Simulation summary

Cs<sub>6</sub>AlSb<sub>3</sub> (P2<sub>1</sub>/m, no. 11) by r2SCAN+rVV10 -> nearest neighbours (Al–Sb) 2.62 Å, nearest neighbours (Cs–Cs) 3.77 Å, nearest neighbours (Cs–Sb) 3.79 Å
AgCuCdSiTe4 (I-4) by r2SCAN+rVV10 -> mean electron effective mass 0.11 electron masses